Simulation summary

crystal & symmetry & theory & result & expt. \\
\hline
Y₆SiSe₂S₃ & C2/m, No. 12 & r2SCAN meta-GGA & 4d-projected electron count per Y site in the occupied bands 2.1; 3p-projected electron count per Si site in the occupied bands 3.2; centre of gravity of the occupied Si 3p states with respect to the Fermi energy -2.23 eV; 4p-projected electron count per Se site in the occupied bands 4.6; centre of gravity of the occupied Se 4p states with respect to the Fermi energy -4.90 eV; 3p-projected electron count per S site in the occupied bands 4.7 & - \\
Ag₂PtBr₆ & R3̄, No. 148 & r2SCAN+rVV10 & convex hull distance ΔE_hull 0.0 meV/atom; cohesive energy E_c 2.78 eV per atom; density 6.31 g/cm³; formation energy E_f calculated with spin–orbit coupling (SOC) -0.406 eV per atom & Ag2PtBr6 (phase not stated): formation enthalpy = -398 kJ/mol (single crystal, 298 K) \\